bare Rh(111) surface, surface Rh atom (bonded to 9 Rh, and to 2 O of the adsorbate; 0.1 Å above the adsorbate-free surface's top heavy atom; one of 2 alike) beside intact adsorbed RuO4, surface coverage 1.01 nm⁻² by r2SCAN+rVV10 (remark: partly dissociated, with a bond stretched by over 18%; at best metastable, as a reacted form is lower) => shortest bond length Rh-Rh 2.63 Å, longest bond length Rh-Rh 2.91 Å, shortest bond length Rh-O (to the adsorbate) 2.04 Å, longest bond length Rh-O (to the adsorbate) 2.06 Å